DFT results

Calculations on AsLiNU in P4/nmm, tetragonal with DFT (r2SCAN) yield a magnetic moment of 0.25 μB per atom.
Calculations on BaDy₂NiO₅ in Immm, orthorhombic with r2SCAN+U shifted to the HSE06 gap yield a refractive index at long wavelengths of 2.02, an electronic permittivity of 4.09, a refractive index at 589 nm of 2.06, a birefringence at long wavelengths of 0.033, a birefringence at 589 nm of 0.037 and a Abbe number of 36.
With DFT (r2SCAN), we obtain for Rb2Zn2Si8O19 in C2 a mean Bader basin volume (Rb) of 24.9 Å³, a mean Bader basin volume (Zn) of 10.9 Å³, a mean Bader basin volume (Si) of 2.7 Å³ and a mean Bader basin volume (O) of 17.5 Å³.
With DFT (r2SCAN), we obtain for Al₉LaY₂ in R3̄m, rhombohedral a colour CIELAB (L*) of 83, a colour CIELAB (a*) of 2, a colour CIELAB (b*) of 0.00 and a colour CIELAB (C*) of 2.
Calculations on V6O5F19 in P1 with r2SCAN+U+rVV10 shifted to the HSE06 gap yield an onset of direct absorption at 1 per μm of 3.60 eV, a theoretical onset above band gap of 0.06 eV, an onset of direct absorption at 10 per μm of 5.43 eV, a direct absorption at 589 nm of 0.00 per μm and an efficiency of an ideal solar cell 0.5 μm thick by direct absorption of 0.7 %.
Calculations on CoFeRh₂Ta₂Zn₂ in P4̄m2, tetragonal with DFT (r2SCAN) yield a states at the Fermi level of 0.41 per eV per atom.
Calculations on ZrPdGa2 in P4/mmm with DFT (r2SCAN) yield a plasma frequency of 5.55 eV, a rms Fermi velocity of 6.52 ×10⁵ m/s, a resistivity times mean free path of 10.8 ×10⁻¹⁶ Ω m², a lowest plasma frequency of 5.09 eV, a highest plasma frequency of 5.76 eV and a resistivity times mean free path along best axis of 10.2 ×10⁻¹⁶ Ω m².
With DFT (r2SCAN), we obtain for Ag₂BaIn₃ in C2/m, monoclinic a states at the Fermi level per eV per atom of its element (Ba 5d) of 0.48, a states at the Fermi level per eV per atom of its element (Ag 4d) of 0.051, a states at the Fermi level per eV per atom of its element (In 5s) of 0.060 and a states at the Fermi level per eV per atom of its element (In 5p) of 0.42.